Calculated properties

wurtzite AlN, In<sub>Al</sub>, charge 0, atom: N with 3 Al at 1.86 to 1.88 Å and 1 In at 2.09 Å, 2.1 Å from the defect / PBEsol ΔSCF on r2SCAN geometries (remark: such values missed their lab check) / core-level N 1s binding-energy shift (relative to the perfect crystal): -0.11 eV
α-cristobalite SiO2(101) with 4.9 single silanols per nm², N atom (in C16H41HfN4; bonded to 2 C and Hf; N-C 1.46 Å, N-Hf 2.11 Å) of reacted Hf(NEt2)4 (turned into C16H41HfN4 (with H from the slab, on O)), coverage 0.61 per nm² / HSE06 ΔSCF on r2SCAN+rVV10 geometries (remark: not checked against measurements; other products may be lower) / core-level N 1s binding-energy shift (relative to N bonded to 2 C and Hf in gaseous Hf(NEt2)4): -0.47 eV
clean (0001) surface of β-Si<sub>3</sub>N<sub>4</sub>, N atom (in C9H24HfN3; bonded to 2 C and Hf, and to Si of the surface; N-C 1.45 to 1.49 Å, N-Hf 2.28 Å, N-surface Si 1.81 Å) of the adsorbed product of the step Hf(NEtMe)4 → Hf(NEtMe)3* + NEtMe*, adsorbed at an areal density of 0.67/nm² / r2SCAN ΔSCF on r2SCAN+rVV10 geometries (remark: not checked against measurements; the surface is metastable, as it has a lower form; the product may have lower forms) / core-level N 1s binding-energy shift (relative to N bonded to 2 C and Hf in gaseous Hf(NEtMe)4): 2.77 eV / initial-state part of the N 1s shift (relative to N bonded to 2 C and Hf in gaseous Hf(NEtMe)4): 3.75 eV / final-state (screening) part of the N 1s shift (relative to N bonded to 2 C and Hf in gaseous Hf(NEtMe)4): -0.98 eV
silicon (100) surface in the 2×1 reconstruction with one hydrogen atom bonded to each dimer atom, N atom (in C3H8N; bonded to 2 C, and to Si of the surface) of the adsorbed product of the step Si-H* + Hf(NEtMe)4 → Si-NEtMe* + HfH(NEtMe)3, adsorbed at an areal density of 0.85/nm² / HSE06 ΔSCF on r2SCAN+rVV10 geometries (remark: not checked against measurements; the product may have lower forms) / core-level N 1s binding-energy shift (relative to N bonded to 2 C and Hf in gaseous Hf(NEtMe)4): -0.14 eV
wurtzite GaN in P6<sub>3</sub>mc, #186, Sb<sub>Ga</sub>, charge 0, atom: N with 4 Ga at 1.89 to 2.22 Å, 2.7 Å from the defect / HSE06 ΔSCF on r2SCAN geometries (remark: such values missed their lab check) / core-level N 1s binding-energy shift (relative to the perfect crystal): -1.45 eV
sinoite (Si<sub>2</sub>N<sub>2</sub>O), (F<sub>O</sub>–Vac<sub>N</sub>) defect complex, charge -2, atom: N with 3 Si at 1.68 to 1.91 Å, 2.5 Å from the defect / PBEsol ΔSCF on r2SCAN geometries (remark: such values missed their lab check) / core-level N 1s binding-energy shift (relative to the perfect crystal): -2.23 eV
amorphous Al<sub>2</sub>O<sub>3</sub> bearing 7.2 OH groups per square nanometer, N atom (bonded to H and 2 C, and to Al of the surface) of intact adsorbed HNEtMe, adsorbed at an areal density of 0.90/nm² / HSE06 ΔSCF on r2SCAN+rVV10 geometries (remark: not checked against measurements; one small patch, and a learned potential made the glass; the surface is metastable, as it has a lower form) / core-level N 1s binding-energy shift (relative to N bonded to H and 2 C in gaseous HNEtMe): 1.03 eV
amorphous InGaZnO<sub>4</sub> bearing 6.9 OH groups per square nanometer, N atom (bonded to 2 C and Sn; accepting an H bond from O) of intact adsorbed Sn(NMe2)4, adsorbed at an areal density of 0.86/nm² / r2SCAN ΔSCF on r2SCAN+rVV10 geometries (remark: not checked against measurements; one small patch, and a learned potential made the glass; the surface is metastable, as it has a lower form; at best metastable, as a reacted form is lower) / core-level N 1s binding-energy shift (relative to N bonded to 2 C and Sn in gaseous Sn(NMe2)4): 0.12 eV / initial-state part of the N 1s shift (relative to N bonded to 2 C and Sn in gaseous Sn(NMe2)4): 1.22 eV / final-state (screening) part of the N 1s shift (relative to N bonded to 2 C and Sn in gaseous Sn(NMe2)4): -1.10 eV
hydroxylated (-111) face of monoclinic-phase HfO<sub>2</sub> bearing 2.3 terminal and 2.3 bridging OH groups per square nanometer, N atom (in C4H13HfN2O; bonded to 2 C and Hf, and to Hf of the surface; one of 2 alike) of the adsorbed product of the step O-Hf(NMe2)3* + H2O → O-Hf(NMe2)2(OH)* + HNMe2 (earlier: Hf(NMe2)4 binds at O-H and loses NMe2 as HNMe2), adsorbed at an areal density of 0.76/nm² / HSE06 ΔSCF on r2SCAN+rVV10 geometries (remark: not checked against measurements; the product may have lower forms) / core-level N 1s binding-energy shift (relative to N bonded to 2 C and Hf in gaseous Hf(NMe2)4): 0.25 eV